Task: estimate the PET-OMat-S (machine-learned potential) result for cubic cesium silver antimony bromide (under biaxial strain of -3% in the (001) plane, other dimensions fixed).
Answer: ΔE vs. the undeformed cell 11.19 meV/atom and mean in-plane normal stress in the tension-positive convention -1.798 GPa

Task: estimate the DFT (PBEsol) result for hexagonal tungsten disilicide ((0001) plane strained biaxially by -4.5%).
Answer: ΔE vs. the undeformed cell 88.63 meV/atom and mean in-plane normal stress in the tension-positive convention -26.31 GPa

Task: estimate the GFN1-xTB (tight binding) result for cooperite (platinum(II) sulfide) ((100) plane strained biaxially by -1.5%).
Answer: ΔE vs. the undeformed cell 3.891 meV/atom and mean in-plane normal stress in the tension-positive convention -2.319 GPa

Q: What does PET-MAD-S 1.6 (machine-learned potential) give for BST50 (BaSrTi2O6) (Pmm2) (ε_[001] = +2.4%, uniaxial)?
A: The ΔE vs. the undeformed cell is 3.799 meV/atom and the uniaxial stress (tension positive) is 3.886 GPa.

Task: estimate the PET-OMAD-S+D3(BJ) (machine-learned potential) result for a two-dimensional crystal of NbWReS6 (in-plane εxx = εyy = +1.2%).
Answer: ΔE vs. the undeformed cell 3.974 meV/atom and mean in-plane 2D stress (positive = tensile) 1.815 N/m

Task: estimate the MS2 result for LaH2F (P6/mmm) (+2% uniaxial strain along [11-20]).
Answer: ΔE vs. the undeformed cell 2.019 meV/atom and uniaxial stress (tension positive) 1.990 GPa

Task: estimate the DFT (PBE) result for kesterite CZTSe (uniaxially strained by -4.5% along [001], zero transverse strain).
Answer: ΔE vs. the undeformed cell 12.35 meV/atom and uniaxial stress (tension positive) -3.645 GPa

Q: What does Tersoff (force field) give for silicon carbide (SiC) (P63mc) ((0001) plane strained biaxially by +0.5%)?
A: The ΔE vs. the undeformed cell is 0.948 meV/atom and the mean in-plane normal stress in the tension-positive convention is 2.909 GPa.

Q: What does SevenNet-l3i5 (machine-learned potential) give for D022 MoAl3 (uniaxially strained by +1.6% along [110], zero transverse strain)?
A: The ΔE vs. the undeformed cell is 2.407 meV/atom and the uniaxial stress (tension positive) is 3.066 GPa.

Q: What does rigid-ion Morse (force field) give for a two-dimensional crystal of tin dioxide (SnO2) (uniaxially strained in-plane by +2%, normal to a shortest lattice vector, remaining dimensions unchanged)?
A: The ΔE vs. the undeformed cell is 5.673 meV/atom and the in-plane uniaxial stress (+ tensile, − compressive) is 2.933 N/m.

Q: What does PET-OMat-S (machine-learned potential) give for NaZnO4 (P2/m) (-0.75% uniaxial strain along [010])?
A: The ΔE vs. the undeformed cell is 0.180 meV/atom and the uniaxial stress (tension positive) is -0.658 GPa.

Task: estimate the CHGNet 0.3.0 (machine-learned potential) result for ordered Ga0.5Al0.5As (Cm) (ε_[100] = +0.75%, uniaxial).
Answer: ΔE vs. the undeformed cell 0.136 meV/atom and uniaxial stress (tension positive) 0.260 GPa

Task: estimate the DFT (PBEsol) result for Sb2WO6 (Aea2) (+3% biaxial strain in the (010) plane).
Answer: ΔE vs. the undeformed cell 5.478 meV/atom and mean in-plane normal stress in the tension-positive convention 1.850 GPa

Task: estimate the DFT (PBE) result for zinc metastannate (ZnSnO3) (C2/m) ((100) plane strained biaxially by +1.6%).
Answer: ΔE vs. the undeformed cell 3.220 meV/atom and mean in-plane normal stress in the tension-positive convention 2.640 GPa

Task: estimate the CHGNet 0.3.0 (machine-learned potential) result for CoNi3Al4 (R-3m) ((0001) plane strained biaxially by +3%).
Answer: ΔE vs. the undeformed cell 16.91 meV/atom and mean in-plane normal stress in the tension-positive convention 7.585 GPa

Task: estimate the CHGNet 0.3.0+D3(BJ) (machine-learned potential) result for MgSn5O6 (P4mm) ((001) plane strained biaxially by -1.5%).
Answer: ΔE vs. the undeformed cell 2.696 meV/atom and mean in-plane normal stress in the tension-positive convention -1.744 GPa

Task: estimate the rigid-ion Morse (force field) result for Li2Sn2O5 (Ccc2) (+1.5% uniaxial strain along [010], other dimensions held).
Answer: ΔE vs. the undeformed cell 0.832 meV/atom and uniaxial stress (tension positive) 1.127 GPa

Task: estimate the r2SCAN+rVV10 result for Cu4Zn4AsP3 (P-43m) ((001) plane strained biaxially by +3%) (remark: doubtful).
Answer: ΔE vs. the undeformed cell 8.227 meV/atom

Task: estimate the PET-OMat-S (machine-learned potential) result for Ga6AlAs6Sb (Cm) (under biaxial strain of +1.6% in the (001) plane, other dimensions fixed).
Answer: ΔE vs. the undeformed cell 5.252 meV/atom and mean in-plane normal stress in the tension-positive convention 2.052 GPa

Q: What does MACE-MPA-0 (machine-learned potential) give for HfTi2NbSi4 (Pmmm) (under biaxial strain of +2.4% in the (001) plane, other dimensions fixed)?
A: The ΔE vs. the undeformed cell is 12.91 meV/atom and the mean in-plane normal stress in the tension-positive convention is 5.332 GPa.

Q: What does DFT (r2SCAN) give for Hf2ZrVO8 (Cmmm) ((001) plane strained biaxially by -3.6%) (remark: doubtful)?
A: The ΔE vs. the undeformed cell is 38.69 meV/atom.

Task: estimate the DFT (PBE) result for AlGaZnO4 (R3m) (ε_[11-20] = +3%, uniaxial).
Answer: ΔE vs. the undeformed cell 3.535 meV/atom and uniaxial stress (tension positive) 3.624 GPa

Q: What does DFT (LDA) give for Tl2TeCl6 (Fm-3m) (ε_[001] = -1%, uniaxial)?
A: The ΔE vs. the undeformed cell is 0.216 meV/atom and the uniaxial stress (tension positive) is -0.231 GPa.

Task: estimate the DFT (PBE) result for Nd2SbO2 (I4/mmm) (+2% biaxial strain in the (110) plane, other dimensions held) (remark: doubtful: the reference from which the result counts may be unsound).
Answer: ΔE vs. the undeformed cell -47.10 meV/atom

Q: What does PET-OMat-S (machine-learned potential) give for zincblende indium antimonide (F-43m) ((111) plane strained biaxially by +1%)?
A: The ΔE vs. the undeformed cell is 1.616 meV/atom and the mean in-plane normal stress in the tension-positive convention is 0.685 GPa.

Q: What does rigid-ion Morse (force field) give for ordered Mg0.6Zn0.4O (R-3m) (+2.25% [1-100]/[11-20] shear strain)?
A: The ΔE vs. the undeformed cell is 1.568 meV/atom and the τ_shear is 2.389 GPa.

Q: What does PET-OMat-S (machine-learned potential) give for YHf2Ta (Pmm2) (-0.8% biaxial strain in the (001) plane)?
A: The ΔE vs. the undeformed cell is 1.093 meV/atom and the mean in-plane normal stress in the tension-positive convention is -0.980 GPa.

Task: estimate the DFT (PBEsol) result for CdZnSSe (P3m1) ((0001) plane strained biaxially by -2.25%).
Answer: ΔE vs. the undeformed cell 7.403 meV/atom and mean in-plane normal stress in the tension-positive convention -2.284 GPa

Task: estimate the DFT (PBE) result for wurtzite indium nitride (P63mc) ((0001) plane strained biaxially by -2.25%).
Answer: ΔE vs. the undeformed cell 13.00 meV/atom and mean in-plane normal stress in the tension-positive convention -5.824 GPa

Task: estimate the PET-OMat-S (machine-learned potential) result for CuMg (Pm-3m) (+2.25% shear strain between [001] and [110]).
Answer: ΔE vs. the undeformed cell 1.456 meV/atom and τ_shear 1.336 GPa

Q: What does MACE-MPA-0 (machine-learned potential) give for Li2Ni3SbO8 (R-3m) (under biaxial strain of +4.5% in the (0001) plane, other dimensions fixed)?
A: The ΔE vs. the undeformed cell is 30.61 meV/atom and the mean in-plane normal stress in the tension-positive convention is 9.716 GPa.

Task: estimate the GFN1-xTB (tight binding) result for Ga3AlP3As (R3m) (under biaxial strain of -4.5% in the (11-20) plane, other dimensions fixed).
Answer: ΔE vs. the undeformed cell 50.89 meV/atom and mean in-plane normal stress in the tension-positive convention -9.036 GPa